Simulation summary

DFT (r2SCAN) run on NbZr3N4 (space group R-3m, rhombohedral) finished: enthalpy of formation = -1.7 eV per atom
DFT (r2SCAN) run on Sr2Li2H5Cl (space group P4mm, tetragonal) finished: enthalpy of formation = -0.9 eV per atom
DFT (r2SCAN) run on Pt2ZrCaAs2 (space group P6_3/mmc, hexagonal) finished: enthalpy of formation = -1.1 eV per atom
DFT (r2SCAN) run on CuIrLi2 (space group P-6m2, hexagonal) finished: enthalpy of formation = -0.1 eV per atom
r2SCAN+rVV10 run on ZrAl3ZnN5 (space group R3m, rhombohedral) finished: enthalpy of formation = -1.4 eV per atom
DFT (r2SCAN) run on GaPd5As (space group P4/mmm, tetragonal) finished: enthalpy of formation = -0.5 eV per atom
hybrid DFT (HSE06) run on AlSbO4 (aluminum antimonate) (space group P2/c, monoclinic) finished: enthalpy of formation = -2.1 eV per atom
DFT (r2SCAN) run on Ca2PBr (space group R-3m, rhombohedral) finished: enthalpy of formation = -1.8 eV per atom
r2SCAN+rVV10 run on H2Si2O3 (hydrogen silsesquioxane) (space group P6mm, hexagonal) finished: enthalpy of formation = -1.9 eV per atom
r2SCAN+rVV10 run on AgGaSiTe4 (space group I-4) finished: enthalpy of formation = -0.2 eV per atom
DFT (r2SCAN) run on PtK2C6Sb2 (space group P-3m1, trigonal) finished: enthalpy of formation = -0.2 eV per atom
DFT (r2SCAN) run on Na5CaGeSb (space group P-6m2) finished: enthalpy of formation = -0.4 eV per atom
DFT (r2SCAN) run on PdMgLu (space group P-62m, hexagonal) finished: enthalpy of formation = -0.7 eV per atom
DFT (r2SCAN) run on IrLaSi2 (space group Cmcm, orthorhombic) finished: enthalpy of formation = -1.0 eV per atom
DFT (r2SCAN) run on ZnLuSi (space group P-6m2, hexagonal) finished: enthalpy of formation = -0.6 eV per atom
DFT (r2SCAN) run on TlCuBe2Te4 (space group I-4) finished: enthalpy of formation = -0.3 eV per atom
DFT (r2SCAN) run on CuSr2LiH6 (space group I4/mmm, tetragonal) finished: enthalpy of formation = -0.5 eV per atom
optB86b-vdW run on NO2Cl (nitryl chloride) (space group P2_1, monoclinic) finished: enthalpy of formation = -0.3 eV per atom
r2SCAN+rVV10 run on SnClF (tin(II) chloride fluoride) (space group P4/nmm, tetragonal) finished: enthalpy of formation = -1.8 eV per atom
DFT (LDA) run on AlCuSi (space group F-43m, cubic) finished: enthalpy of formation = -0.1 eV per atom
r2SCAN+rVV10 run on Rb2Cd3SnAs4 (space group Cm) finished: enthalpy of formation = -0.4 eV per atom
r2SCAN+rVV10 run on MgCsSb (space group P6_3/mmc, hexagonal) finished: enthalpy of formation = -0.6 eV per atom
DFT (r2SCAN) run on AuLi3 (space group P6_3/mmc, hexagonal) finished: enthalpy of formation = -0.4 eV per atom
DFT (r2SCAN) run on Hg2Nb2O7 (space group Ima2) finished: enthalpy of formation = -2.0 eV per atom
DFT (r2SCAN) run on NaZrReH6 (space group R3m) finished: enthalpy of formation = -0.1 eV per atom
DFT-PBE run on NiLiSi (space group P-3m1, trigonal) finished: enthalpy of formation = -0.4 eV per atom
HSE06+D3 run on Sb7As5O18 (space group Pc) finished: enthalpy of formation = -1.2 eV per atom
optB86b-vdW run on Mg2C2AsN3 (space group C2, monoclinic) finished: enthalpy of formation = -0.2 eV per atom
DFT (r2SCAN) run on Ti3HfCN3 (space group Pm-3m, cubic) finished: enthalpy of formation = -1.7 eV per atom
DFT (r2SCAN) run on AlAuSiSe4 (space group I-4, tetragonal) finished: enthalpy of formation = -0.5 eV per atom
r2SCAN+rVV10 run on Na2GeSe3 (space group Cmc2_1, orthorhombic) finished: enthalpy of formation = -0.8 eV per atom
r2SCAN+rVV10 run on TaC2O4 (space group Cm, monoclinic) finished: enthalpy of formation = -1.7 eV per atom